First-principles data

We ran r2SCAN with HSE06 band edges on amorphous ZrO2 covered by Nb3Zr (remark: a learned potential made the glass; doubtful) and found that its hole barrier height is 4.141 eV.

When amorphous La0.7Al0.3O0.91N0.39 on monolayer MoTe2 is calculated with dielectric-dependent PBE0 (remark: a learned potential made the glass; this method failed its lab check), the theoretical dielectric film band gap (E_g) is 3.616 eV.

When Pbca HfO2(011) on P21/c Mg3P2O8(011) is calculated with r2SCAN+rVV10, the work of separation is 1.63 J m⁻², the shortest film–substrate distance is 1.90 Å and the interfacial dipole shift is -1.06 eV.

We ran r2SCAN+rVV10 with HSE06 band edges on Pca21 HfO2(110) on Pnma ThS2(011) and found that its valence band offset E_v(HfO2) − E_v(ThS2) is -2.65 eV and its conduction band offset E_c(HfO2) − E_c(ThS2) is 1.74 eV.

When Pt3Ge(101) with a CoSi2(111) overlayer is calculated with r2SCAN+rVV10, the work of separation is 3.33 J m⁻², the shortest film–substrate distance is 2.33 Å and the ΔΦ (CoSi2 relative to Pt3Ge) is -0.22 eV.

We ran r2SCAN+rVV10 on I4/mcm Ta5Ge3(110) on P63/mmc Ti2GaN(0001) and found that its work of separation is 4.88 J m⁻², its shortest film–substrate distance is 2.74 Å and its ΔΦ (Ta5Ge3 relative to Ti2GaN) is -0.77 eV.

When HgCdTe2(112) [zincblende (110)] with a hexagonal MoTe2(0001) overlayer is calculated with r2SCAN+rVV10, the work of separation is 0.21 J m⁻², the shortest film–substrate distance is 3.58 Å and the interfacial dipole shift is -0.02 eV.

We ran r²SCAN on the Si–amorphous Be0.8Al0.2O1.1 interface (remark: a learned potential made the glass; this method failed its lab check) and found that its volumetric mass density of the gate dielectric is 2.464 g/cm^3 and its relative permittivity of the insulating film at optical frequencies is 2.612.

We ran HSE06 with spin–orbit coupling on the interface of Si0.0625Ge0.9375 with Zn0.375Cd0.625S, strained to Ge (110) and found that its valence band offset E_v(Si0.0625Ge0.9375) − E_v(Zn0.375Cd0.625S) is 1.956 eV, its theoretical E_g(Si0.0625Ge0.9375) is 0.740 eV and its theoretical E_g(Zn0.375Cd0.625S) is 2.442 eV.

When tetragonal PbTiO3(100) with an Y2C3(110) overlayer is calculated with r2SCAN+rVV10, the shortest film–substrate distance is 2.03 Å and the interfacial dipole shift is -0.41 eV.

We ran r2SCAN+rVV10 on TmNiSb(110) with a TiSi(110) overlayer and found that its shortest film–substrate distance is 2.36 Å and its interfacial dipole shift is 0.48 eV.

We ran r2SCAN+rVV10 on P63/mmc Ti2AlN(0001) on R-3 La4Ti3O12(01-12) (remark: this method failed a lab check: work of separation) and found that its work of separation is 1.74 J m⁻².

We ran r2SCAN+rVV10 with HSE06 band edges on F-43m GaP(110) on F-43m GaSb(110) and found that its valence band offset E_v(GaP) − E_v(GaSb) is -0.69 eV and its conduction band offset E_c(GaP) − E_c(GaSb) is 0.91 eV.

When Ni2Si on top of AlN(000-1) is calculated with r²SCAN, the interface energy per unit area is 2.49 J m⁻².

We ran r2SCAN+rVV10 with HSE06 band edges on the Ca3WO6(10-1)/MgSe(100) interface and found that its valence band offset E_v(Ca3WO6) − E_v(MgSe) is -1.77 eV and its conduction band offset E_c(Ca3WO6) − E_c(MgSe) is 0.32 eV.

We ran a dielectric-dependent hybrid with spin–orbit coupling on the interface of β-Al0.5Ga1.5O3 with β-Al1.5Ga0.5O3, strained to β-Al0.5Ga1.5O3 (010) (remark: this method failed a lab check: barrier for holes) and found that its valence band offset E_v(β-Al0.5Ga1.5O3) − E_v(β-Al1.5Ga0.5O3) is 0.192 eV.